- Au₅Ga₂Sn₂ (C2/m, #12): r2SCAN meta-GGA average Bader charge of Au -0.58 e, average Bader charge of Ga 0.73 e, average Bader charge of Sn 0.73 e
- V2IrSi (Immm): r2SCAN meta-GGA average Bader charge of V 0.79 e, average Bader charge of Ir -1.77 e, average Bader charge of Si 0.19 e
- CaTiSb(PO₄)₃ (R3c, #161): r2SCAN meta-GGA average Bader charge of Ca 1.69 e, average Bader charge of Ti 2.44 e, average Bader charge of Sb 2.12 e, average Bader charge of P 3.89 e, average Bader charge of O -1.49 e
- La₃Ag₂Zn₂Si₄ (Immm, #71): r2SCAN meta-GGA average Bader charge of La 1.49 e, average Bader charge of Ag -0.36 e, average Bader charge of Zn -0.42 e, average Bader charge of Si -0.73 e
- ZnNi₂F₆ (P4₂/mnm, #136): r2SCAN+U average Bader charge of Zn 1.53 e, average Bader charge of Ni 1.51 e, average Bader charge of F -0.76 e
- Mg4PdGa2 (Cmmm): r2SCAN meta-GGA average Bader charge of Mg 1.49 e, average Bader charge of Pd -2.29 e, average Bader charge of Ga -1.83 e
- Ca₃Au₈In (R3m, #160): r2SCAN meta-GGA average Bader charge of Ca 1.44 e, average Bader charge of Au -0.57 e, average Bader charge of In 0.25 e
- BiIn₂S₄ (P4/nnc, #126): r2SCAN+rVV10 average Bader charge of Bi 0.97 e, average Bader charge of In 1.33 e, average Bader charge of S -0.91 e
- Pt(NH₃)₂(NO₂)₂ (C2/m, #12): r2SCAN+rVV10 average Bader charge of Pt 0.80 e, average Bader charge of O -0.57 e, average Bader charge of N -0.32 e, average Bader charge of H 0.46 e
- Ti₁₀NiSb₅ (I422, #97): r2SCAN meta-GGA average Bader charge of Ti 0.98 e, average Bader charge of Ni -1.46 e, average Bader charge of Sb -1.67 e
- Tl4Cd3F10 (I4/mmm): r2SCAN meta-GGA average Bader charge of Tl 0.88 e, average Bader charge of Cd 1.49 e, average Bader charge of F -0.80 e
- Rb₃NpF₇ (Cm, #8): r2SCAN+U average Bader charge of Rb 0.91 e, average Bader charge of Np 2.81 e, average Bader charge of F -0.79 e
- Sr₂Bi₂O₅ (P2₁/c, #14): r2SCAN meta-GGA average Bader charge of Sr 1.61 e, average Bader charge of Bi 1.72 e, average Bader charge of O -1.33 e
- PdTeSe (P21/m): r2SCAN meta-GGA average Bader charge of Pd 0.05 e, average Bader charge of Te 0.22 e, average Bader charge of Se -0.26 e
- V3Mo2Al (P4/mmm): r2SCAN meta-GGA average Bader charge of V 0.54 e, average Bader charge of Mo -0.76 e, average Bader charge of Al -0.10 e
- La₃Mg₇Pt₄ (C2/m, #12): r2SCAN meta-GGA average Bader charge of La 1.39 e, average Bader charge of Mg 1.26 e, average Bader charge of Pt -3.24 e